Simulation summary

harmonic transition-state theory on RPBE//rev-vdW-DF2 predicts that the reaction CH3OH* → CH3* + OH* on Mo(110) precovered with 6.2 Br per nm² (1.12 nm² cell) (remark: a structure isn't fully relaxed) has a log10 of the forward rate constant in s⁻¹ at 200 °C of -1.6, a log10 of the forward rate constant in s⁻¹ at 300 °C of 1.1, a log10 of the forward rate constant in s⁻¹ at 400 °C of 3.0, a lg(k_rev/s⁻¹) at 300 °C, site-normalised, unit coverages of -9.0 and a log10 of the reactive sticking coefficient at 300 °C, neglecting site blocking by the layer of -15.8.

harmonic transition-state theory on optB88-vdW//rev-vdW-DF2 gives the reaction Ru(PF2)2* → Ru(PF2)* + PF2* on Ru(0001) (remark: the same calculation in rev-vdW-DF2 missed its lab check on barriers; the saddle has no imaginary mode on a rigid slab) a log10 of the forward rate constant in s⁻¹ at 200 °C of 9.6, a log10 of the forward rate constant in s⁻¹ at 300 °C of 10.1, a log10 of the forward rate constant in s⁻¹ at 400 °C of 10.5 and a lg(k_rev/s⁻¹) at 300 °C, site-normalised, unit coverages of 11.4.